Simulation summary

TiCu2 (space group Cmcm) | HSEsol (remark: doubtful: it includes the strain energy of another functional's geometry) | energy relative to the P6/mmm structure -25.54 meV/atom
intermetallic VSn (space group R-3m, rhombohedral) | RPA@r2SCAN | energy relative to the P6/mmm structure 341.8 meV/atom
ScZn2 (space group Fd-3m) | HSEsol (remark: doubtful: it includes the strain energy of another functional's geometry) | energy relative to the P6/mmm structure 21.96 meV/atom